Calculated properties

vdW-DF2 predicts that ZrCp(NMe2)3 adsorbed on bare TiN(111), ending in Ti (coverage 0.68 per nm², intact) (remark: at best metastable, as a reacted form is lower in r2SCAN+rVV10) has a shortest bond from adsorbate N to surface Ti of 2.27 Å.